## Fe₂Ni₉Pb (#123)
optB88-vdW results
DOS within ~0.4 eV of EF: 0.876 states/eV per atom
degree of spin polarisation around EF: -44.55 %
maximum local spin moment: 2.841 μ_B